How well do first-principles methods describe gray antimony (Sb)?

Thermal expansion at 300 K. In the lab it is 11.3 10⁻⁶/K (rhombohedral, 294 K) and 10.88 10⁻⁶/K (290 to 373 K). Calculations give 11.87 10⁻⁶/K with r²SCAN+rVV10, quasi-harmonic to first order, by r²SCAN with dispersion forces, 10.57 10⁻⁶/K with DFT (PBEsol), 10.8 10⁻⁶/K with PET-OMAD-S (machine-learned potential) and 12 10⁻⁶/K with r²SCAN+rVV10.

Debye temperature. Experiment gives 211 K (low-temperature value), 200 K (rhombohedral, 298 K, calorimetric) and 204 K (calorimetric, heat capacity fit). Calculations give 211 K with AM05, 192 K with optB88-vdW, 212 K with vdW-DF-cx, 204 K with r²SCAN+D4, 164 K with RPBE, 191 K with DFT (PBE), 253 K with HSE06+D3, 192 K with r2SCAN meta-GGA, 204 K with r²SCAN0, 213 K with PBE0, 218.6 K with DFT (PBEsol), 188 K with rVV10, 209 K with OFR2 and 222 K with DFT-LDA.

Density. In the lab it is 6.7 g/cm³ (antimony, A7 (arsenic type)), 6.6 g/cm³ (293 K) and 6.69 g/cm³ (hexagonal, 293 K). Calculations give 6.399 g/cm³ with r2SCAN meta-GGA, 6.59 g/cm³ with r²SCAN+rVV10, 6.782 g/cm³ with DFT (PBEsol), 6.6 g/cm³ with r²SCAN+D3(BJ), 6.45 g/cm³ with rev-vdW-DF2, 6.52 g/cm³ with optB86b-vdW, 6.56 g/cm³ with r²SCAN+D4, 6.873 g/cm³ with DFT-LDA and 6.363 g/cm³ with DFT (PBE).